Calculated properties

At the r2SCAN+rVV10 level, the orthorhombic V3B4 (001)/tetragonal W2B (211) interface shows a work of separation W_sep of 5.32 J/m², a shortest film–substrate distance of 2.03 Å and a Φ(V3B4) − Φ(W2B) of -0.535 eV.
At the r2SCAN+rVV10 with HSE06 band edges level, hexagonal LiO (10-12) deposited on rhombohedral CuRhO2 (01-12) shows a valence-band edge of LiO above that of CuRhO2 of -0.425 eV and a conduction-band edge of LiO above that of CuRhO2 of 1.65 eV.